crystal & space group & theory & magnetization M [μB/atom] \\
\hline
ScBeSi & P4/nmm & r2SCAN & 0.00 \\